Simulation summary

Q: What does rev-vdW-DF2//r2SCAN+rVV10 give for a neutral N atom on Si's site in 4H-SiC(0001) with an adlayer of H (simulation box cross-sectional area: 0.98 nm2) (remark: r2SCAN+rVV10 missed its lab check; the dopant has lost some of that site's bonds)?
A: The segregation energy from the fifth atomic layer to the top atomic layer, with that site's H gone to the gas as ½ H2 (negative if favourable) is -1.98 eV.